Calculated properties

Task: estimate the HISS result for extra C atom at an interstitial site near the amorphous Al2O3/amorphous InGaZn4O7 interface (1.3 Å into the amorphous Al2O3 from interface 2, bonded to 2 O + 1 Zn at charge +2, bonded to 1 Al + 1 In + 2 O at charge 0) (remark: one site in one model; shallow levels aren't counted; includes a wider rearrangement of the stack; its depth differs with its charge).
Answer: q(E_F = E_VBM), a-InGaZn4O7 2 e and most stable charge state when E_F lies at the CBM of a-InGaZn4O7 0.00 e

Task: estimate the DFT-HSE06 result for substitutional Sc on an Hf site near the amorphous HfO2/amorphous InGaZn4O7 interface (0.7 Å deep in the a-HfO2 layer measured from interface 1, bonded to 5 O) (remark: one site in one model; shallow levels aren't counted).
Answer: q(E_F = E_VBM), a-InGaZn4O7 1 e and most stable charge state when E_F lies at the CBM of a-InGaZn4O7 -1 e